DFT-PBEsol run on Ca2 Mn2 O8 V1 [C2] finished: magnetic moment per atom = 0.51 μ_B/atom
EV93 run on Ba1 Cu2 P2 [P4/nmm], (100) surface plane, thickness t = 4.2 Å finished: density of states N(E) averaged over approximately E_F ± 0.2 eV = 0.478 states/eV per atom
MACE-MPA-0 (machine-learned potential) run on MgMnSn4 [Fmmm], neutral Mn interstitial, 24-atom cell, from the pure elements finished: E_form = 0.73 eV
DFT-PBEsol run on Cu3 Ge1 O4 [Pmn2₁], (010) surface plane, thickness t = 10.9 Å finished: spin polarisation near the Fermi level = -57.64 %, highest spin magnetic moment among all atomic sites = 0.321 μB
DFT-r2SCAN run on In2 Mg5 Zn1 [C2/m] finished: density of states N(E) averaged over approximately E_F ± 0.4 eV = 0.358 states/eV per atom
DFT-r2SCAN run on Nb1 O1 Zr3 [R3̄m], N_O, 1 out of 7 finished: density of states N(E) averaged over approximately E_F ± 0.4 eV = 0.697 states/eV per atom
DFT-HSE06 run on Cd4 S5 Zn1 [Imm2], (100) surface plane, thickness t = 6.1 Å finished: valence band maximum below the vacuum level = 6.50 eV
DFT-HSE06 run on Cd5 Se2 Te5 Zn2 [R3m] finished: calculated largest gap near E_F = 1.147 eV, calculated energy gap between occupied and unoccupied states = 1.147 eV
LDA+SOC run on U3Si [I4/mcm], Ge substituting for Si, 25% Ge finished: density of states N(E) averaged over approximately E_F ± 0.4 eV = 2.213 states/eV per atom
DFT-r2SCAN run on Br2 Cl2 Mg1 Rb2 [I4/mmm] finished: volume = 30.7 Å³ per atom
DFT-PBEsol run on Cu2ZnGeTe4 [I-4], Zr substituting for Zn, 1 in 4 (remark: doubtful) finished: M_tot per cell = 0.370 μB, highest spin magnetic moment among all atomic sites = 0.161 μB
DFT-HSE06 run on Ag5Al, (10-10) film, about 9 Å thick ({11-20} on the underlying hexagonal axes) (remark: doubtful) finished: density of states N(E) averaged over approximately E_F ± 0.2 eV = 0.232 states/eV per atom
DFT (LDA) run on Ir3S8 [R-3], N substituting for S (3-fold site), 1 in 24 finished: density of states N(E) averaged over approximately E_F ± 0.4 eV = 0.262 states/eV per atom
SG4 run on InAuZrTe3 [Cmcm], (010) surface, 22.4 Å film finished: work function Φ = 3.92 eV
DFT-r2SCAN run on C1 N2 Ti3 [P4/nmm] finished: unit-cell edge length a = 3.013 Å, lattice constant c = 12.81 Å, density = 5.245 g/cm3, mean nearest-neighbor separation = 2.112 Å, minimum atomic pair distance r_min = 2.098 Å
MACE-MPA-0 (machine-learned potential) run on orthorhombic AgInS₂ finished: formation energy per atom = -0.44 eV atom⁻¹
DFT-r2SCAN run on Mo1 Te4 Ti1 [P6̄m2], Liᵢ⁰, 24-atom supercell, elemental reference states (remark: doubtful: it includes the strain energy of another functional's geometry) finished: E_form = -1.17 eV
PET-OMat-S (machine-learned potential) run on CoPt3 [P4/mmm], (110) surface, 3.8 Å film finished: surface energy σ = 2.03 J/m²
PBEsol+DMFT run on Co2 I1 Tb2 [P6₃/mmc], Va_I⁰, supercell of 30 atoms finished: max. long-lived d moment (PM state) = 0.272 μB, instantaneous d-shell moment (maximum over sites) = 1.457 μB
MS-PBEl run on Pd9 Y1 Zr2 [P4/mmm], Zr_Pd⁰ (site 1 of 4), 24-atom supercell, elemental reference states finished: E_form = 3.16 eV
DFT-r2SCAN run on Ni5Cu4 [I4/mmm], (001) surface, 7.0 Å film finished: work function Φ = 4.67 eV
BLYP run on Ir4 Sc3 Ti1 [P4/mmm], (110) surface plane, thickness t = 10.9 Å (remark: doubtful: it includes the strain energy of another functional's geometry) finished: surface energy σ = 1.44 J/m²
DFT-r2SCAN run on Mo1 P1 [P3m1], Pt_Mo, 1 out of 18 finished: density of states N(E) averaged over approximately E_F ± 0.4 eV = 0.373 states/eV per atom
LDA (VWN) run on Cd1 Ce2 Pd2, (100)-oriented film, with a thickness of about 12 Å finished: density of states N(E) averaged over approximately E_F ± 0.2 eV = 3.463 states/eV per atom, spin polarisation near the Fermi level = 65.40 %, highest spin magnetic moment among all atomic sites = 0.971 μB